formula, system, theory, remark, result
OH-terminated α-cristobalite SiO2(101) with 4.9 single Si-OH groups per nm², "band of the O-H stretch of hydrogen-bonded OH bonded to Si (the higher in wavenumber of 2 such; one mode per cell) at the reacting site after the step Mg-O-H* + Hf(NMe2)4 → Mg-O-Hf(NMe2)3* + HNMe2 (earlier: MgCp2 binds at O-H and loses Cp as CpH, then H2O replaces the grafted group's Cp with OH, releasing CpH), cell covering 1.6 square nanometres", PBEsol, such values missed their lab check in r2SCAN+rVV10; the product may have lower forms, harmonic vibrational wavenumber ν̃ 3372 1/cm
pristine Ir(111) slab, "band of the antisymmetric deformation of CH3 bonded to Si (6 modes per cell) at the reacting site before the step SiMe3* → SiMe2* + Me* (earlier: SiMe3(NMe2) dissociates at its bond to NMe2), cell covering 1.0 square nanometres", r2SCAN+rVV10, such values missed their lab check in r2SCAN+rVV10, intensity-weighted harmonic frequency ΣI_iω_i/ΣI_i 1433 1/cm; harmonic wavenumber after deuteration (H → D) 1033 1/cm
Si(110) covered with hydrogen except at the reacting site, "band of the bend of SiH bonded to three Si (4 modes per cell) beside the reacting site before the step SiH3Cl(g) → SiH3* + Cl* (at two bonded surface atoms (bare Si and bare Si)), cell covering 1.3 square nanometres", PBEsol, -, intensity-weighted harmonic frequency ΣI_iω_i/ΣI_i 592 1/cm
rock-salt MgO, "complex of Mg-site B and a vacant Mg site, charge -1, Cs symmetry, local vibrational mode: the highest of 4", HSE06 at r2SCAN's lattice, "its lab check passed, but had no case like this", ω_harm 1274 1/cm